DFT results

[r²SCAN] monoclinic ScGe2SbSe5 (No. 8): hole effective mass (harmonic mean over directions) = 0.264 m₀
[r²SCAN] monoclinic strontium yttrium oxide (Sr2Y2O5) (No. 12) (remark: doubtful): hole effective mass (harmonic mean over directions) = 1.348 m₀
[DFT-LDA] tetragonal barium platinum oxide (Ba3PtO4) (No. 139) (remark: doubtful): hole effective mass (harmonic mean over directions) = 2.578 m₀
[DFT-LDA] orthorhombic Ga2BP3 (No. 44): hole effective mass (harmonic mean over directions) = 0.235 m₀
[MGGAC] tetragonal RbBa2SbO (No. 123): hole effective mass (harmonic mean over directions) = 0.332 m₀
[DFT-LDA] monoclinic Y2Ga2AlBAs6 (No. 5) (remark: doubtful): hole effective mass (harmonic mean over directions) = 1.357 m₀
[r2SCAN+D3(BJ)] tetragonal lithium orthophosphate (No. 121) (remark: doubtful): hole effective mass (harmonic mean over directions) = 8.179 m₀
[r²SCAN] trigonal Pb3SSeTe (No. 156): hole effective mass (harmonic mean over directions) = 0.603 m₀
[PBEsol+D3(BJ)] In2GaAlO6 (P-6m2): hole effective mass (harmonic mean over directions) = 1.681 m₀
[r2SCAN+D4] rhombohedral CsMgN3O6 (No. 146) (remark: doubtful): hole effective mass (harmonic mean over directions) = 4.398 m₀
[GGA-PBEsol] AgNa2BiBr6 (R3): hole effective mass (harmonic mean over directions) = 0.715 m₀, shear modulus (VRH average) = 6.56 GPa, Hill Young's modulus EH = 18.08 GPa, elastic stiffness constant C11 = 32.74 GPa, elastic stiffness constant C12 = 20.32 GPa
[r²SCAN] Ba2SrHf2O7 (I4/mmm) (remark: doubtful): hole effective mass (harmonic mean over directions) = 1.583 m₀
[optB88-vdW] rhombohedral Ca3GeN3 (No. 148): hole effective mass (harmonic mean over directions) = 1.438 m₀
[MS1] rhombohedral yttrium gallium nitride (YGaN2) (No. 160): hole effective mass (harmonic mean over directions) = 0.477 m₀
[GGA-PBEsol] monoclinic YInGaAlP4 (No. 6): hole effective mass (harmonic mean over directions) = 0.842 m₀
[r2SCAN+D3(BJ)] rhombohedral magnesium germanium nitride (No. 160) (remark: doubtful): hole effective mass (harmonic mean over directions) = 0.586 m₀